DFT results

DFT (r2SCAN) predicts that Ni2Co4Al3 (P-3m1) (at the lattice parameters of Ti2Co4Al3) has a K0 of 102 GPa.
DFT-PBEsol predicts that Ca2TaCo4Si3 (P-4m2) has a K0 of 134 GPa.
DFT-PBEsol predicts that Ba3ZnAlSn2 (Imm2) has a K0 of 32 GPa.
PET-MAD-S 1.6 (machine-learned potential) predicts that SbGa4NAs4 (R3m) has a K0 of 67 GPa.
DFT-PBEsol predicts that CoNiAl4O8 (F-43m) (remark: not the ground state) has a K0 of 205 GPa.
MACE-MPA-0 (machine-learned potential) predicts that Cu2InGaO4 (P-6m2) has a K0 of 129 GPa.
DFT-PBEsol gives LaAuGa (P63/mmc) a K0 of 80 GPa.
DFT-PBEsol predicts that NbCo4Al (F-43m) has a K0 of 241 GPa.